Ag2 Al1 Ti3 (space group P4/mmm) by PET-OMat-S (machine-learned potential) → C44 71.91 GPa, Poisson's ratio (Hill) 0.317, polycrystalline longitudinal sound velocity 5.076 km/s, S-wave velocity of the polycrystalline material 2.627 km/s, elastic-constant Debye temperature TD 341.6 K